Calculated properties

compound  space group  case  method  result
WO3  Pbcn  -2% biaxial strain in the (001) plane  HSE  longest W–neighbour distance in the first coordination sphere 2.152 Å
WTiSi2  #31  under biaxial strain of -1.2% in the (010) plane  r²SCAN  longest W–neighbour distance in the first coordination sphere 2.560 Å; ε_⊥ (normal to the (010) plane) 1.165 %
WMoRuCu  Pmm2  at 7.5 GPa  r²SCAN  longest W–neighbour distance in the first coordination sphere 2.734 Å; volumetric change -2.565 %
WIr5  Amm2  -1.2% biaxial strain in the (100) plane  r²SCAN  longest W–neighbour distance in the first coordination sphere 2.736 Å; ε_⊥ (normal to the (100) plane) 0.825 %
WGeO4  #52  under biaxial strain of +2% in the (001) plane  r²SCAN  longest W–neighbour distance in the first coordination sphere 2.104 Å; ε_⊥ (normal to the (001) plane) -1.313 %
Ta3W2Mo3  #44  under biaxial strain of +0.5% in the (010) plane  r²SCAN  longest W–neighbour distance in the first coordination sphere 3.218 Å; ε_⊥ (normal to the (010) plane) -0.514 %
wolframite-type magnesium wolframate  -  under biaxial strain of +0.5% in the (001) plane  HSE  longest W–neighbour distance in the first coordination sphere 2.131 Å; ε_⊥ (normal to the (001) plane) -0.314 %
Nb2MoWPt2Al10  #42  at a pressure of 7.5 GPa  r²SCAN  longest W–neighbour distance in the first coordination sphere 2.888 Å; volumetric change -4.176 %
W2Mo2SeTe7  #8  under biaxial strain of -1% in the (100) plane  r2SCAN+rVV10  longest W–neighbour distance in the first coordination sphere 2.727 Å; ε_⊥ (normal to the (100) plane) 0.538 %